Computed values

| Compound | Case | Method | Remark | Zn 2p XPS binding energy shift vs. the mean over Zn atoms in the defect-free film [eV] |
|---|---|---|---|---|
| reduced-density amorphous InGaZnO4 (ρ = 5.53 g cm⁻³) | Zn atom (neighbours O at 1.91, 2.02, 2.06, 2.19 and 2.41 Å; nearest metal Ga at 2.79 Å), pristine structure from quench run 1 | HSE06 ΔSCF on r2SCAN geometries | not checked against measurements; a learned potential made the glass | 0.18 |